Simulation summary

Within r2SCAN, tetragonal P42/nmc HfO₂ with Y and Mo substituting 6.25% and 3.12% of the cations, respectively (cell and ions relaxed to zero stress, single Hf₂₉Y₂MoO₆₄ SQS cell) (remark: the same calculation in r2SCAN+rVV10 missed its lab check) is found to have an energy relative to the polar orthorhombic Pca2_1 phase of 41.6 meV per formula unit.

Within r2SCAN, an O atom (neighbours Zn at 1.99 Å (which has 4 O), Zn at 2.01 Å (4 O), In at 2.01 Å (3 O); 3.89 Å from the defect) at an O vacancy holding one H (charge 0; as H on metal; the missing O was bonded to 1 In and 2 Zn; nearest metals Zn at 1.6 Å, In at 2.1 Å, Zn at 2.3 Å, In at 2.9 Å and Zn at 3.4 Å) in amorphous In-Zn oxide (In:Zn = 1:1) (remark: a learned potential made the glass; this form is never the stable one in HSE06) is found to have a s contribution to the local spin moment in the PAW sphere of 0.002 electrons and a l = 1 projected spin population in the atom's PAW augmentation sphere of 0.063 electrons.